Q: What does HSE06 hybrid DFT give for the neutral point defect V_{Ag} in Au5Ag in Amm2, no. 38 (36-atom cell, Ag-rich growth conditions) (remark: doubtful: it includes the strain energy of another functional's geometry)?
A: The formation enthalpy is 0.81 eV.

Task: estimate the r2SCAN+SOC result for a neutral Zr-on-Hf antisite (site 1 of 3) in HfZrCN in P3m1 (36-atom cell, from the pure elements) (remark: doubtful: it includes the strain energy of another functional's geometry).
Answer: formation enthalpy 0.03 eV

Q: What does HSE06 hybrid DFT give for the neutral point defect V_{Al} in TaCuAl2 in P4/mmm, no. 123 (supercell size: 32 atoms, reference: pure elements) (remark: doubtful: it includes the strain energy of another functional's geometry)?
A: The formation enthalpy is 2.68 eV.

Q: What does DFT (PBEsol) give for the neutral point defect Au_{Sc} (next to 4 Au, 4 Pt and 6 Sc) in Sc4PtAu3 in Pmmm, no. 47 (supercell size: 32 atoms, reference: pure elements)?
A: The formation enthalpy is 0.07 eV.

Q: What does rev-vdW-DF2 give for the neutral point defect V_{Ti} (site 2 of 2) in Ti3NbGe8 in C222, no. 21 (supercell size: 24 atoms, reference: pure elements) (remark: doubtful: it includes the strain energy of another functional's geometry)?
A: The formation enthalpy is 2.84 eV.

Q: What does HSE06 hybrid DFT give for a neutral Li interstitial in CsYCdBr6 in P312 (27-atom cell, from the pure elements) (remark: doubtful: it includes the strain energy of another functional's geometry)?
A: The formation enthalpy is 0.02 eV.

Task: estimate the r2SCAN meta-GGA result for the neutral point defect Th_{i} in Ba2ThCu2Se5 in C2/m, no. 12 (supercell size: 30 atoms, reference: pure elements).
Answer: formation enthalpy 3.68 eV

Q: What does HSE06+D3(BJ) give for a neutral Pt vacancy (next to 5 S and 1 Se) in Pt2S3Se in Pm (24-atom cell, from the pure elements) (remark: doubtful: it includes the strain energy of another functional's geometry)?
A: The formation enthalpy is 4.74 eV.

Task: estimate the HSE06 hybrid DFT result for a neutral Ag vacancy in Mg2YAg in F-43m (32-atom cell, from the pure elements) (remark: doubtful: it includes the strain energy of another functional's geometry).
Answer: formation enthalpy 1.73 eV

Q: What does r2SCAN meta-GGA give for the neutral point defect Ca_{Sn} in Ca2ZnSn in P4/mmm, no. 123 (supercell size: 32 atoms, reference: pure elements)?
A: The formation enthalpy is 1.76 eV.

Task: estimate the r2SCAN+D3(BJ) result for the neutral point defect V_{Hg} in HgP2 in P-3m1, no. 164 (27-atom cell, P-rich growth conditions).
Answer: formation enthalpy 0.51 eV

Q: What does HSE06 hybrid DFT give for the neutral point defect Ga_{Y} (next to 1 O) in Y4AuGaO in P21/m, no. 11 (supercell size: 28 atoms, reference: pure elements) (remark: doubtful: it includes the strain energy of another functional's geometry)?
A: The formation enthalpy is 1.48 eV.

Task: estimate the PET-MAD-S 1.6 (machine-learned potential) result for the neutral point defect H_{i} in SrPtGa6 in P4/mmm, no. 123 (supercell size: 32 atoms, reference: pure elements).
Answer: formation enthalpy 0.58 eV

Task: estimate the DFT (PBEsol) result for the neutral point defect Ag_{Rb} in Rb2AgCoCl6 in Fm-3m, no. 225 (supercell size: 40 atoms, reference: pure elements).
Answer: formation enthalpy 4.06 eV

Q: What does DFT (PBEsol) give for a neutral W vacancy in UWB4 in Cmmm (24-atom cell, from the pure elements)?
A: The formation enthalpy is 2.42 eV.

Q: What does HSE06 hybrid DFT give for the neutral point defect H_{i} in ZnAl4O7 in C2/c, no. 15 (supercell size: 48 atoms, reference: pure elements) (remark: doubtful: it includes the strain energy of another functional's geometry)?
A: The formation enthalpy is 3.02 eV.

Task: estimate the PET-OMat-S (machine-learned potential) result for the neutral point defect V_{Sr} in SrFe2PAs in I4mm, no. 107 (supercell size: 25 atoms, reference: pure elements).
Answer: formation enthalpy 2.61 eV

Q: What does r2SCAN meta-GGA give for a neutral Ge vacancy (site 1 of 2) in La8Ge5As in I-4 (28-atom cell, from the pure elements)?
A: The formation enthalpy is 2.99 eV.

Task: estimate the DFT (PBEsol) result for a neutral Rh vacancy in Hf2RhAu3 in P4mm (24-atom cell, from the pure elements).
Answer: formation enthalpy 1.86 eV

Task: estimate the TM result for the neutral point defect He_{i} in Ba5Ca in P4/mmm, no. 123 (24-atom cell, Ca-rich growth conditions) (remark: doubtful: it includes the strain energy of another functional's geometry).
Answer: formation enthalpy 0.60 eV

Q: What does DFT (PBEsol) give for a neutral Tl vacancy in TlCdZrF7 in Cmcm (40-atom cell, from the pure elements)?
A: The formation enthalpy is 3.26 eV.

Task: estimate the r2SCAN+rVV10 result for a neutral O vacancy (2-fold site) in ScNiAlO4 in Imma (28-atom cell, from the pure elements) (remark: not the ground state; doubtful: it includes the strain energy of another functional's geometry).
Answer: formation enthalpy 6.08 eV

Task: estimate the SCAN+rVV10 result for the neutral point defect V_{H} in Cs4HF3 in Pm-3m, no. 221 (supercell size: 32 atoms, reference: pure elements) (remark: doubtful: it includes the strain energy of another functional's geometry).
Answer: formation enthalpy 1.03 eV

Task: estimate the r2SCAN meta-GGA result for the neutral point defect V_{Th} in Rb2ThPbS4 in P2/m, no. 10 (supercell size: 32 atoms, reference: pure elements).
Answer: formation enthalpy 10.32 eV